Simulation summary

Q: What does AM05 give for half-Heusler titanium nickel tin (F$\bar{4}$3m)?
A: The calculated least direct gap is 1.22 eV.